Calculated properties

DFT-LDA predicts that a (110) film of Ti2FeIn (about 8 Å thick (on the ordered crystal's own axes)) has a vacuum work function of 4.6 eV.
r²SCAN+SOC gives the (110) surface of Fe2AlSi (P4/mmm) (3.9 Å film) a vacuum work function of 4.5 eV.
DFT (r2SCAN) gives a TaV₂Co₅(100) slab (I4/mmm) (7.2 Å film) a vacuum work function of 4.6 eV.
hybrid DFT (HSE06) gives a (101)-cut slab of MgSc₄Ag (about 13 Å thick, with Zr for the outermost Sc) a vacuum work function of 3.4 eV.
hybrid DFT (HSE06) gives a NbW₄Mo(010) slab (Amm2) (9.5 Å film) a vacuum work function of 4.3 eV.
DFT-LDA predicts that the (100) surface of NiBi (nickel bismuthide) (Cmcm) (9.2 Å film) has a vacuum work function of 4.7 eV.
hybrid DFT (HSE06) gives a HfTaGe(001) slab (P4/nmm) (7.4 Å film) a vacuum work function of 3.0 eV.
rMS-RPBEl predicts that a Hf₄MoPd(101) slab (P4/mmm) (9.4 Å film) has a vacuum work function of 3.2 eV.